Computed values

ScSbTe (space group I4/mmm) by r2SCAN+rVV10 => formation energy -0.97 eV/atom
CaMnFeF6 (space group P4_2nm) by r2SCAN+U => electron density of states mass 0.35 m_e, effective density of conduction states at 300 K 5.3e+18 per cm³, distance to the next conduction band of its spin 0.35 eV, distance to the conduction bottom of the other spin 0.15 eV, hole mass 20 m_e, hole density of states mass 9.4 m_e
SrPt2Zn2 (space group P4/nmm) by DFT (r2SCAN) => mean Bader charge (Sr) 1.44 e, mean Bader charge (Pt) -1.08 e, mean Bader charge (Zn) 0.36 e
MnGeO (space group Pmn2_1) by DFT (r2SCAN) => quadrupole coupling size (Ge) 78.8 MHz, highest NQR line (Ge) 12.9 MHz, field gradient Vzz (O) 4.42 ×10²¹ V/m², field gradient's asymmetry (O) 0.72, quadrupole coupling size (O) 2.74 MHz, highest NQR line (O) 0.758 MHz